First-principles data

- ordered Cs₂AuAs₀.₅P₀.₅ [Amm2, orthorhombic], -2.4% axial strain along [100] at fixed cross-section: PBEsol harmonic average of the effective mass of holes over crystal directions 0.762 m₀, strain energy 1.557 meV atom⁻¹, axial stress under uniaxial loading (tensile positive) -0.606 GPa
- Li₄ZrS₄ [I-42m, tetragonal]: r²SCAN harmonic average of the effective mass of holes over crystal directions 1.666 m₀, arithmetic mean of the Voigt and Reuss shear moduli 14.36 GPa, modulus of elasticity (Hill average) 36.45 GPa, second-order elastic constant C11 59.14 GPa, second-order elastic constant C12 12.89 GPa
- YCuSTe [P2₁/c, monoclinic]: PBEsol harmonic average of the effective mass of holes over crystal directions 0.422 m₀, arithmetic mean of the Voigt and Reuss shear moduli 35.07 GPa, modulus of elasticity (Hill average) 90.81 GPa, Poisson's ratio from the Hill-averaged bulk and shear moduli 0.295, longitudinal wave speed cL in a polycrystal 4.391 km/s
- Al4B3Sb7 [Imm2]: WC harmonic average of the effective mass of holes over crystal directions 0.141 m₀
- rutile SnO₂ [P4₂/mnm, tetragonal]: TASK harmonic average of the effective mass of holes over crystal directions 1.545 m₀
- NaLi₂Y₃S₆ [C2/m, monoclinic]: vdW-DF-cx harmonic average of the effective mass of holes over crystal directions 0.895 m₀
- MgHCl [P6₃/mmc, hexagonal], (11-20) biaxial strain, ε = +1.5%: r²SCAN harmonic average of the effective mass of holes over crystal directions 0.858 m₀, strain energy 1.337 meV atom⁻¹, ⟨σ∥⟩ (tension positive) 0.779 GPa
- MoSe₂ [P-6m2, hexagonal], 2 GPa: GFN1-xTB (tight binding) (remark: doubtful: it relaxed to a cell whose proportions differ from the given one's by over 8%) harmonic average of the effective mass of holes over crystal directions 1.458 m₀ [measured: MoSe2 (phase not stated): hole mass = 0.75 m_e (monolayer, spin-resolved, heavier of two spin-split valence bands)]